First-principles data

We ran r2SCAN on V6CO2 (P-31m) and found that its ΔEf is -1.14 eV/atom.

We ran vdW-DF2 on PSeCl (P21/m) and found that its ΔEf is -0.26 eV/atom.

We ran optB88-vdW on FeAl2 (Fddd) (remark: doubtful: it includes the strain energy of another functional's geometry) and found that its ΔEf is -0.31 eV/atom. Experiment gives FeAl2 (P-1) a formation enthalpy of -0.2814 eV/atom (298 K).

We ran r2SCAN on Na2BiFeO4 (P2/m) and found that its ΔEf is -1.53 eV/atom.

When SrAu2GeS2Se2 (P21212) is calculated with HSE06, the ΔEf is -0.76 eV/atom.

We ran PBEsol on PbSnSTe (P4/mmm) and found that its ΔEf is -0.34 eV/atom.

When Hf3SnO2 (C2/m) is calculated with HSE06, the ΔEf is -1.52 eV/atom.

We ran MACE-MPA-0+D3(BJ) (machine-learned potential) on Si6H12N3OP (R3m) (remark: doubtful: it relaxed to a cell whose proportions differ from the given one's by over 8%) and found that its ΔEf is -0.36 eV/atom.

When MgZnMo2O8 (P2) is calculated with r2SCAN+rVV10 (remark: doubtful: it includes the strain energy of another functional's geometry), the ΔEf is -2.33 eV/atom.

When Pt5Cu (Amm2) is calculated with PBEsol, the ΔEf is 0.00 eV/atom.

When Y2PtPd3 (R-3m) is calculated with PBEsol, the ΔEf is -0.90 eV/atom.

We ran HSE06 on Ti2SnHfS8 (P3m1) (remark: doubtful: it includes the strain energy of another functional's geometry) and found that its ΔEf is -1.23 eV/atom.